Computed values

Within r2SCAN, NiRuCuSi (nickel ruthenium copper silicide) in F$\bar{4}$3m, #216 is found to have a states at the Fermi level per eV per atom of its element (Ni 3d) of 0.50, a states at the Fermi level per eV per atom of its element (Ru 4d) of 0.82, a states at the Fermi level per eV per atom of its element (Cu 3d) of 0.18 and a states at the Fermi level per eV per atom of its element (Si 3p) of 0.10.
Within r2SCAN, Sc$_{5}$Pt$_{9}$Ge$_{7}$ (scandium platinum germanide) in P$\bar{6}$, #174 is found to have a states at the Fermi level per eV per atom of its element (Sc 3d) of 0.31, a states at the Fermi level per eV per atom of its element (Pt 5d) of 0.098, a states at the Fermi level per eV per atom of its element (Ge 4s) of 0.008 and a states at the Fermi level per eV per atom of its element (Ge 4p) of 0.16.
Within r2SCAN+rVV10, NiPtTe$_{2}$ (nickel platinum telluride) in R3m, #160 is found to have a states at the Fermi level per eV per atom of its element (Ni 3d) of 0.37, a states at the Fermi level per eV per atom of its element (Pt 5d) of 0.31, a states at the Fermi level per eV per atom of its element (Te 5s) of 0.020 and a states at the Fermi level per eV per atom of its element (Te 5p) of 0.51.
intermetallic Hf$_{2}$Co$_{2}$Pt in P4/mbm, #127 was studied in r2SCAN, where its states at the Fermi level per eV per atom of its element (Hf 5d) equals 0.71, its states at the Fermi level per eV per atom of its element (Co 3d) equals 0.48 and its states at the Fermi level per eV per atom of its element (Pt 5d) equals 0.17.
intermetallic Ba$_{2}$Pd$_{6}$InBi in C2/m, #12 was studied in r2SCAN, where its states at the Fermi level per eV per atom of its element (Ba 5d) equals 0.25, its states at the Fermi level per eV per atom of its element (Pd 4d) equals 0.33, its states at the Fermi level per eV per atom of its element (In 5s) equals 0.021, its states at the Fermi level per eV per atom of its element (In 5p) equals 0.52, its states at the Fermi level per eV per atom of its element (Bi 6s) equals 0.054 and its states at the Fermi level per eV per atom of its element (Bi 6p) equals 0.99.
Within r2SCAN, Y$_{3}$CrC$_{3}$ (yttrium chromium carbide) in Cmcm, #63 is found to have a states at the Fermi level per eV per atom of its element (Y 4d) of 0.48, a states at the Fermi level per eV per atom of its element (Cr 3d) of 0.42 and a states at the Fermi level per eV per atom of its element (C 2p) of 0.066.
intermetallic Ti$_{2}$Ag in Cmcm, #63 was studied in r2SCAN, where its states at the Fermi level per eV per atom of its element (Ti 3d) equals 0.98 and its states at the Fermi level per eV per atom of its element (Ag 4d) equals 0.057.
Within r2SCAN, intermetallic TiPdCu$_{4}$ in F$\bar{4}$3m, #216 is found to have a states at the Fermi level per eV per atom of its element (Ti 3d) of 0.63, a states at the Fermi level per eV per atom of its element (Pd 4d) of 0.092 and a states at the Fermi level per eV per atom of its element (Cu 3d) of 0.12.
La6IrAg2 in P21/c was studied in r2SCAN, where its states at the Fermi level per eV per atom of its element (La 5d) equals 1.16, its states at the Fermi level per eV per atom of its element (La 4f) equals 0.12, its states at the Fermi level per eV per atom of its element (Ir 5d) equals 0.18 and its states at the Fermi level per eV per atom of its element (Ag 4d) equals 0.046.
Within r2SCAN, intermetallic Sr$_{2}$Ru$_{2}$Ga$_{3}$ in C2/m, #12 is found to have a states at the Fermi level per eV per atom of its element (Sr 4d) of 0.28, a states at the Fermi level per eV per atom of its element (Ru 4d) of 1.01, a states at the Fermi level per eV per atom of its element (Ga 4s) of 0.032 and a states at the Fermi level per eV per atom of its element (Ga 4p) of 0.33.
Within r2SCAN, TiTaNb2 in P4/mmm is found to have a states at the Fermi level per eV per atom of its element (Ti 3d) of 1.31, a states at the Fermi level per eV per atom of its element (Ta 5d) of 1.03 and a states at the Fermi level per eV per atom of its element (Nb 4d) of 1.22.
intermetallic WGaAl$_{4}$ in P6$_{3}$22, #182 was studied in r2SCAN, where its states at the Fermi level per eV per atom of its element (W 5d) equals 0.37, its states at the Fermi level per eV per atom of its element (Ga 4s) equals 0.018, its states at the Fermi level per eV per atom of its element (Ga 4p) equals 0.090 and its states at the Fermi level per eV per atom of its element (Al 3p) equals 0.054.